Calculated properties

Crystal	Symmetry	System	Functional	Remark	Result
Mn5Co	P-62m	[0001]–[11-20] shear strain: +1.5%	rSCAN	-	density of states within about 0.2 eV of the Fermi level 1.172 states/eV per atom
AISe	R-3m	[0001]–[11-20] shear strain: +3.6%	r²SCAN	-	density of states within about 0.2 eV of the Fermi level 0.118 states/eV per atom; energy relative to the unstrained cell -0.338 meV/atom; shear stress 0.218 GPa
PtNi3Ge4	Pm	+4.5% uniaxial strain along [010]	r²SCAN	-	density of states within about 0.2 eV of the Fermi level 0.332 states/eV per atom; energy relative to the unstrained cell 10.34 meV/atom; uniaxial stress, positive in tension 5.076 GPa
Ni7GaAs2	I4/mmm	biaxial ε_∥ = +2%, (001) plane	mBEEF	-	density of states within about 0.2 eV of the Fermi level 0.498 states/eV per atom
WCu7	Fm-3m	-	r2SCAN+rVV10	doubtful: a missing or small moment may come from starting with too little spin, or none	density of states within about 0.2 eV of the Fermi level 0.956 states/eV per atom
Ti3Cu5	P4/mmm	-	r²SCAN	-	density of states within about 0.2 eV of the Fermi level 0.451 states/eV per atom; spin polarisation near the Fermi level -8.63 %; largest spin moment on one atom 0.407 μB
CdPtPd2	P4/mmm	-	LDA+SOC	-	density of states within about 0.2 eV of the Fermi level 0.969 states/eV per atom; mean Fermi velocity 3.467 10⁵ m/s
Sr2Rh3Pt	R-3m	at p = 2.5 GPa	DFT-LDA	-	density of states within about 0.2 eV of the Fermi level 0.864 states/eV per atom
diantimony tritelluride	R-3m	-	DFT-LDA	-	density of states within about 0.2 eV of the Fermi level 0.285 states/eV per atom
Al3SbSeS2	Cm	at the lattice parameters of Al3AsSeS2	r2SCAN+rVV10	-	density of states within about 0.2 eV of the Fermi level 0.386 states/eV per atom
Nb2AlMo	Fm-3m	-	DFT-LDA	-	density of states within about 0.2 eV of the Fermi level 1.045 states/eV per atom; mean Fermi velocity 3.198 10⁵ m/s
omega-phase titanium	-	[11-20]–[1-100] shear strain: +3.6%	GGA-PBEsol	-	density of states within about 0.2 eV of the Fermi level 1.001 states/eV per atom; mean Fermi velocity 2.233 10⁵ m/s; energy relative to the unstrained cell 3.862 meV/atom; shear stress 2.075 GPa
Fe2NiZnC	P4/mmm	-	WC	-	density of states within about 0.2 eV of the Fermi level 0.789 states/eV per atom; spin polarisation near the Fermi level -24.49 %; largest spin moment on one atom 1.528 μB
ordered ZnSe0.8Te0.2	Immm	-	vdW-DF2	doubtful	density of states within about 0.2 eV of the Fermi level 0.245 states/eV per atom
HfMo2Si2C5	P3m1	-	OFR2	-	density of states within about 0.2 eV of the Fermi level 0.194 states/eV per atom
Zr3Au	P4/mmm	-	GGA-PBEsol	-	density of states within about 0.2 eV of the Fermi level 0.741 states/eV per atom; mean Fermi velocity 3.069 10⁵ m/s